formula	method	remark	valence offset (film less substrate) [eV]	conduction offset (film less substrate) [eV]
tetragonal potassium tetrachloropalladate(II) (100)/cubic indium phosphide (111)B heterojunction, fit 2	r2SCAN+rVV10 with HSE06 band edges	-	-2.08	-0.413
cubic zinc sulfide (110)/cubic cesium tellurium chloride (110) heterojunction	r2SCAN+rVV10 with HSE06 band edges	-	1.27	1.49
half-Heusler NdPdBi(110)/cubic silicon(110) heterojunction	r2SCAN+rVV10 with HSE06 band edges	4f levels left out	0.548	-0.354
P-31m SrSb2O6(11-20) on P42/mnm TiO2(101)	r2SCAN+rVV10 with HSE06 band edges	-	-1.64	-0.155
rhombohedral Sb2TeSe2(0001)/orthorhombic barium chloride (001) heterojunction	r2SCAN+rVV10 with HSE06 band edges	-	2.25	-3.50
B3 beryllium telluride (110)/orthorhombic lanthanum indate (110) heterojunction, fit 2	r2SCAN+rVV10 with HSE06 band edges	-	2.39	0.425
P3221 SiO2(10-10) on Fm-3m CaF2(110)	r2SCAN+rVV10 with HSE06 band edges	-	2.23	0.606
cubic calcium selenide (100)/cubic zinc ferrite (100) heterojunction	r2SCAN+rVV10 with HSE06 band edges	-	0.963	0.922
orthorhombic lanthanum gallate (001)/cubic zinc sulfide (110) heterojunction	r2SCAN+rVV10 with HSE06 band edges	-	-1.81	0.287
stannite-type Cu2CdSnTe4(001)/cubic ScNiSb(100) heterojunction	r2SCAN+rVV10 with HSE06 band edges	-	-0.445	-0.293
rhombohedral aluminum carbide (0001)/hexagonal zinc oxide (0001)B heterojunction, fit 2	r2SCAN+rVV10 with HSE06 band edges	-	1.45	1.07
K2NiF4-type Ba2ZrS4(001)/cubic rubidium hexachlorotellurate (110) heterojunction, fit 2	r2SCAN+rVV10 with HSE06 band edges	-	2.01	0.298